DFT (PBEsol) run on Nb3Mo2 (I4/mmm) finished: elastic constant C33 = 378.4 GPa, elastic constant C44 = 56.19 GPa, directionally averaged bare plasma frequency = 7.604 eV, in-plane Drude plasma frequency = 7.975 eV, intraband plasma frequency ωp (E ∥ c) = 6.801 eV, ρ × λ (directional average) = 6.684 10⁻¹⁶ Ω m²
DFT (PBEsol) run on SrPd2SiP (I4mm) finished: elastic constant C33 = 188.7 GPa, elastic constant C44 = 65.90 GPa, Voigt-Reuss-Hill Poisson ratio ν_VRH = 0.302, polycrystalline longitudinal sound velocity = 5.202 km/s, shear sound speed (polycrystalline) = 2.771 km/s, Debye temperature from elastic constants = 355.0 K
DFT (PBEsol) run on TiNiGe (P-62m) finished: elastic constant C33 = 260.8 GPa, elastic constant C44 = 114.9 GPa, Voigt-Reuss-Hill Poisson ratio ν_VRH = 0.288, polycrystalline longitudinal sound velocity = 6.291 km/s, shear sound speed (polycrystalline) = 3.435 km/s, Debye temperature from elastic constants = 479.1 K
DFT (PBEsol) run on Y4CuZn (P4/mmm) finished: elastic constant C33 = 80.41 GPa, elastic constant C44 = 35.32 GPa, Voigt-Reuss-Hill Poisson ratio ν_VRH = 0.272, polycrystalline longitudinal sound velocity = 4.142 km/s, shear sound speed (polycrystalline) = 2.318 km/s, Debye temperature from elastic constants = 264.3 K
DFT (PBEsol) run on ordered ZrSiTe0.5Se0.5 (P4mm) finished: elastic constant C33 = 81.97 GPa, elastic constant C44 = 67.88 GPa, Voigt-Reuss-Hill Poisson ratio ν_VRH = 0.198, polycrystalline longitudinal sound velocity = 5.253 km/s, shear sound speed (polycrystalline) = 3.224 km/s, Debye temperature from elastic constants = 393.1 K
DFT (PBEsol) run on Sc3PdNi2 (P4/mmm) finished: elastic constant C33 = 169.4 GPa, elastic constant C44 = 50.88 GPa, directionally averaged bare plasma frequency = 6.064 eV, in-plane Drude plasma frequency = 6.072 eV, intraband plasma frequency ωp (E ∥ c) = 6.048 eV, ρ × λ (directional average) = 7.946 10⁻¹⁶ Ω m²
DFT (PBEsol) run on ScPt2Ga4 (R-3m) finished: elastic constant C33 = 211.1 GPa, elastic constant C44 = 35.05 GPa, Voigt-Reuss-Hill Poisson ratio ν_VRH = 0.357, polycrystalline longitudinal sound velocity = 4.321 km/s, shear sound speed (polycrystalline) = 2.036 km/s, Debye temperature from elastic constants = 268.7 K
rVV10 run on TaMo2S2Se4 (P3m1) finished: elastic constant C33 = 49.84 GPa, elastic constant C44 = 12.91 GPa, Voigt-Reuss-Hill Poisson ratio ν_VRH = 0.251